DFT results

According to transition-state theory on rev-vdW-DF2//r²SCAN+rVV10, the reaction ZrCl4 → ZrCl3* + Cl* at a full inhibitor layer of butanethiol (bound by BuSH → C4H9S* + ½ H2; 5.6 per nm²) on TiN(100) (clean surface) (1.78 nm² cell, gas at 10 Pa) (remark: not checked against measurements; from a constrained structure, not a true saddle; other bonds change too; the inhibitors move aside, over an unknown barrier; the reference layer relaxed to a lower form; the top is only an upper limit; the top may be a constrained point on the way into the layer; with estimated vibrations) has a log10 of the net rate per site in s⁻¹, ignoring competing reactions (150 °C) of -35.3, a log10 of the net rate per site in s⁻¹, ignoring competing reactions (250 °C) of -28.7 and a log10 of the net rate per site in s⁻¹, ignoring competing reactions (350 °C) of -24.3.
At the transition-state theory on ωB97M-V//r²SCAN+rVV10 level, the reaction O-H* + TiI4 → O-TiI3* + HI at a full inhibitor layer of (dimethylamino)trimethylsilane (bound by SiMe3(NMe2) + H* → SiC3H9* + C2H7N; 0.7 per nm²) on methyl-terminated amorphous SiO2 with residual OH (2.8 Si-CH3 and 1.4 OH per nm²), a model of SiOCH (1.45 nm² cell, gas at 10 Pa) (remark: not checked against measurements; one patch of a glass that a learned potential made; the slab may have a lower form; with estimated vibrations) shows a log10 of the net rate per site in s⁻¹, ignoring competing reactions (250 °C) of -4.3, a log10 of the net rate per site in s⁻¹, ignoring competing reactions (400 °C) of -3.4 and a log10 of the net rate per site in s⁻¹, ignoring competing reactions (550 °C) of -2.8.
At the transition-state theory on optB88-vdW//r²SCAN+rVV10 level, the reaction [C4H8S]H* + RuO4 → [C4H8S]ORuO2(OH)* at a full inhibitor layer of butanethiol (bound by BuSH → C4H9S* + ½ H2; 5.7 per nm²) on clean (0001) facet of Ru (1.57 nm² cell, gas at 10 Pa) (remark: not checked against measurements; each molecule is taken to wait as the bound ion; the adsorbed precursor is ionized, so this holds only at about one per cell; with estimated vibrations) shows a log10 of the net rate per site in s⁻¹, ignoring competing reactions (350 °C) of -1.7.
According to transition-state theory on ωB97M-V//r²SCAN+rVV10, the reaction Ru(C6H6)(chd·H)* + H2 → Ru(chd·H)(H2)* + C6H6 (with the co-reactant's H-H bond parted) on amorphous HfO2 with 6.7 OH per nm² after the reaction O-H* + Ru(C6H6)(chd) → O-Ru(C6H6)(chd·H)* (1.19 nm² cell, gas at 10 Pa) (remark: not checked against measurements; a lower path may exist; a structure isn't fully relaxed; one patch of a glass that a learned potential made; the saddle may be that of another motion; with estimated vibrations) has a log10 of the net rate per site in s⁻¹, ignoring competing reactions (150 °C) of -14.4, a log10 of the net rate per site in s⁻¹, ignoring competing reactions (250 °C) of -11.0, a log10 of the net rate per site in s⁻¹, ignoring competing reactions (350 °C) of -8.7 and a log10 of the net rate per site in s⁻¹, ignoring competing reactions (450 °C) of -7.0.
According to transition-state theory on r²SCAN+rVV10, the reaction O-[C6H11]* + HfCl4 → O-HfCl3* + [C6H11]Cl at a full inhibitor layer of 3-hexyne (bound by hexyne + H* → C6H11*; 2.8 per nm²) on OH-terminated wz-CoO(0001), 5.7 bridge-bonded OH per nm², a model for cobalt's native oxide (1.40 nm² cell, gas at 10 Pa) (remark: not checked against measurements; from a constrained structure, not a true saddle; the final products' energy is unknown; with estimated vibrations) has a log10 of the net rate per site in s⁻¹, ignoring competing reactions (150 °C) of -30.5, a log10 of the net rate per site in s⁻¹, ignoring competing reactions (250 °C) of -24.8 and a log10 of the net rate per site in s⁻¹, ignoring competing reactions (350 °C) of -21.0.
According to transition-state theory on r²SCAN+rVV10, the reaction [C4H9S]* + MoCl5 → Cl* + [C4H9S]MoCl4 at a full inhibitor layer of butanethiol (bound by BuSH → C4H9S* + ½ H2; 6.5 per nm²) on bare NiAl(110) (0.92 nm² cell, gas at 10 Pa) (remark: not checked against measurements; an inhibitor lifts off the surface, over an unknown barrier; from a constrained structure, not a true saddle; includes a rearrangement of the surface; the adsorbed precursor is ionized, so this holds only at about one per cell; the separated products may be too high; the top is only an upper limit; the top may be a constrained point on the way into the layer; with estimated vibrations) has a log10 of the net rate per site in s⁻¹, ignoring competing reactions (250 °C) of -12.5, a log10 of the net rate per site in s⁻¹, ignoring competing reactions (400 °C) of -9.8 and a log10 of the net rate per site in s⁻¹, ignoring competing reactions (550 °C) of -8.1.
At the transition-state theory on r²SCAN+rVV10 level, the reaction Si-H* + Hf(NEtMe)4 → Si-Hf(NEtMe)3* + HNEtMe (Hf(NEtMe)4 = tetrakis(ethylmethylamido)hafnium) on dimerized (100) face of Si0.5Ge0.5 (2×1 reconstruction, every dimer atom singly H-terminated) (1.22 nm² cell, gas at 10 Pa) (remark: this method missed its lab check on sticking probabilities; crowded by its periodic images; one random arrangement of the alloy; with estimated vibrations) shows a log10 of the net rate per site in s⁻¹, ignoring competing reactions (150 °C) of -1.4, a log10 of the net rate per site in s⁻¹, ignoring competing reactions (250 °C) of -2.0, a log10 of the net rate per site in s⁻¹, ignoring competing reactions (350 °C) of -2.4 and a log10 of the net rate per site in s⁻¹, ignoring competing reactions (450 °C) of -2.6.
According to transition-state theory on rev-vdW-DF2//r²SCAN+rVV10, the reaction RuO4 → RuO3(H)* + O(H)* (in which its Ru-O bond parts, with what it took from the surface in brackets) on H-terminated 4H-SiC(0001) (one H per surface Si atom) (0.98 nm² cell, gas at 10 Pa) (remark: this method missed its lab check on sticking probabilities; a structure isn't fully relaxed; on the hexagonally stacked one of this polytype's two terraces) has a log10 of the net rate per site in s⁻¹, ignoring competing reactions (150 °C) of -7.1, a log10 of the net rate per site in s⁻¹, ignoring competing reactions (250 °C) of -3.4, a log10 of the net rate per site in s⁻¹, ignoring competing reactions (350 °C) of -1.1 and a log10 of the net rate per site in s⁻¹, ignoring competing reactions (450 °C) of -0.4.
At the transition-state theory on r²SCAN+rVV10 level, the reaction O-H* + Hf(NMe2)4 → O-Hf(NMe2)3* + HNMe2 (Hf(NMe2)4 = tetrakis(dimethylamido)hafnium) at a full inhibitor layer of bis(dimethylamino)dimethylsilane (bound by SiMe2(NMe2)2 + H* → SiC4H12N* + C2H7N; 2.0 per nm²), less one molecule per cell, on model native oxide of Mo: a-MoO3, 4.1 OH nm⁻² (1.46 nm² cell, gas at 10 Pa) (remark: not checked against measurements; from a constrained structure, not a true saddle; its electronic state is in doubt; one patch of a glass that a learned potential made; with estimated vibrations) shows a log10 of the net rate per site in s⁻¹, ignoring competing reactions (150 °C) of 4.1, a log10 of the net rate per site in s⁻¹, ignoring competing reactions (250 °C) of 4.1 and a log10 of the net rate per site in s⁻¹, ignoring competing reactions (350 °C) of 4.0.
According to transition-state theory on optB88-vdW//r²SCAN+rVV10, the reaction Hf(NMe2)4 → Hf(NMe2)3* + NMe2* (Hf(NMe2)4 = tetrakis(dimethylamido)hafnium) at a full inhibitor layer of butanethiol (bound by BuSH → C4H9S* + ½ H2; 7.0 per nm²) on clean (111) facet of Rh (0.99 nm² cell, gas at 10 Pa) (remark: not checked against measurements; a structure isn't fully relaxed; a surface atom is drawn up, over an unknown barrier; from a constrained structure, not a true saddle; its electronic state is in doubt; r2SCAN+rVV10's magnetism here may be an artefact; the final products' energy is unknown; the top may be a constrained point on the way into the layer; with estimated vibrations) has a log10 of the net rate per site in s⁻¹, ignoring competing reactions (150 °C) of -57.3, a log10 of the net rate per site in s⁻¹, ignoring competing reactions (250 °C) of -47.7 and a log10 of the net rate per site in s⁻¹, ignoring competing reactions (350 °C) of -41.1.
At the transition-state theory on r²SCAN+rVV10 level, the reaction O-H* + SiMe2Cl2 → O-SiMe2Cl* + HCl (SiMe2Cl2 = dichlorodimethylsilane) on amorphous Al2O3 with 7.2×10¹⁴ OH/cm² (1.11 nm² cell, gas at 10 Pa) (remark: this method missed its lab check on sticking probabilities; a lower path may exist; an adduct forms first, over the path's highest saddle; one patch of a glass that a learned potential made; the adsorbed product is no minimum; the slab has a lower form) shows a log10 of the net rate per site in s⁻¹, ignoring competing reactions (150 °C) of 0.9, a log10 of the net rate per site in s⁻¹, ignoring competing reactions (250 °C) of 0.5, a log10 of the net rate per site in s⁻¹, ignoring competing reactions (350 °C) of 0.3 and a log10 of the net rate per site in s⁻¹, ignoring competing reactions (450 °C) of 0.1.
According to transition-state theory on optB88-vdW//r²SCAN+rVV10, the reaction C4H11O3Si* + H2 → Si(nBu)(OH)3 + H* at a full inhibitor layer of butyltrihydroxysilane (bound by Si(nBu)(OH)3 → SiC4H11O3* + ½ H2; 5.4 per nm²) on clean (111) facet of Cu (1.48 nm² cell, gas at 10 Pa) (remark: r2SCAN+rVV10 missed its lab check on layers' densities and losses; may be too slow, as its settled product isn't used; other bonds change too; the reference surface relaxed to a lower form; the saddle may be that of another motion; the top comes before the co-reactant splits) has a log10 of the net rate per site in s⁻¹, ignoring competing reactions (150 °C) of -13.3, a log10 of the net rate per site in s⁻¹, ignoring competing reactions (250 °C) of -10.2, a log10 of the net rate per site in s⁻¹, ignoring competing reactions (350 °C) of -8.1 and a log10 of the net rate per site in s⁻¹, ignoring competing reactions (450 °C) of -6.6.